## tetragonal dititanium nitride (space group P4₂/mnm, tetragonal), one S atom captured by the N monovacancy, S adjacent to 6 Ti
r²SCAN results
Bader charge of S: -2.01 e
Bader volume of S: 19.2 Å³

## cubic titanium nitride (space group Fm3̄m, cubic), (100) cleavage through a layer of substitutional S on N sites, S coverage 2.79 nm⁻², i.e. 1 per 4 surface primitive cells, neutral supercell, cut at a 2.12 Å interplanar spacing, both faces Ti/N-terminated, pre-cleavage state with S embedded in the bulk
r²SCAN results
Bader charge of S: -1.32 e
shortest S-Ti distance: 2.289 Å
expansion normal to the sheet: 0.18 Å

## fluorinated (1̄11) facet of m-HfO₂ (θ_F = 18.3 nm⁻²), S atom (bonded to H and C, and to Hf of the surface) of intact adsorbed BuSH, adsorbed at an areal density of 0.76/nm²
r2SCAN on r2SCAN+rVV10 geometries results
remark: the surface is metastable, as it has a lower form; a bond of the surface opens
Bader charge of S (ground state): -0.05 e
Bader charge of S (with the core hole, counting its charge): -0.06 e
adsorbate's gain of Bader electrons with the core hole (which overstates the charge transfer): 0.17

## molybdenite (molybdenum disulfide) (space group P6₃/mmc, hexagonal), substitutional Ti impurity at the Mo site (Ti_Mo), 2H structure, lattice parameters fixed at measured values, net charge 0
r²SCAN results
Bader charge of S (mean over 6 atoms 2.4 Å from the defect's centre): -0.71 e
Bader charge of Mo (mean over 6 atoms 3.2 Å from the defect's centre): 1.25 e
Bader charge of S (mean over 3 atoms 4.0 Å from the defect's centre): -0.63 e

## pristine p(2×2)-reconstructed Ge(100) with buckled dimers, S atom (bonded to H and C, and to Ge of the surface) of intact adsorbed BuSH, adsorbed at an areal density of 0.78/nm²
r2SCAN on r2SCAN+rVV10 geometries results
remark: less sure, as electrons probably drifted into a level that the hole pulls down
Bader charge of S (with the core hole, counting its charge): -0.10 e
adsorbate's gain of Bader electrons with the core hole (which overstates the charge transfer): 0.41

## cubic trimolybdenum silicide (space group Pm3̄n, cubic), one S atom captured by the Mo monovacancy, S with 6 Mo and 3 Si neighbors
r²SCAN results
Bader charge of S: -1.06 e
Bader volume of S: 15.1 Å³

## bare InP(110), S atom (bonded to 2 H, and to In of the surface) of intact adsorbed H2S, coverage 0.68 per nm²
r2SCAN on r2SCAN+rVV10 geometries results
Bader charge of S (ground state): -0.12 e
Bader charge of S (with the core hole, counting its charge): -0.17 e
adsorbate's gain of Bader electrons with the core hole (which overstates the charge transfer): 0.47

## zinc-blende ZnS (space group F4̄3m, cubic), antisite S on the Zn sublattice (S_Zn), charge state +2
r²SCAN results
Bader charge of S (one atom 0.8 Å from the defect's centre): -0.05 e
Bader charge of S (one atom 1.5 Å from the defect's centre): 0.08 e
Bader charge of S (one atom 2.9 Å from the defect's centre): -0.53 e
Bader charge of S (one atom 3.1 Å from the defect's centre, the lower in value of 2 sorts there): -0.80 e
Bader charge of S (one atom 3.1 Å from the defect's centre, the higher in value of 2 sorts there): -0.71 e
Bader charge of Zn (mean over 2 atoms 3.6 Å from the defect's centre): 0.92 e

## clean hexagonal La₂O₃(0001), S atom (bonded to H and C, and to La of the surface) of intact adsorbed EtSH, adsorbed at an areal density of 0.83/nm²
r2SCAN on r2SCAN+rVV10 geometries results
remark: at best metastable, as a reacted form is lower
Bader charge of S (ground state): -0.04 e

## hexagonal titanium (space group P6₃/mmc, hexagonal), Sᵢ migration, highest-energy transition state of 3D migration, S neighboring 6 Ti, host Ti off-site
r²SCAN results
Bader charge of S: -1.74 e
Bader volume of S: 19.6 Å³

## cubic aluminum (space group Fm3̄m, cubic), S interstitial defect (Sᵢ), most favorable position, S 4-fold coordinated by Al
r²SCAN results
Bader charge of S: -1.99 e
Bader volume of S: 21.5 Å³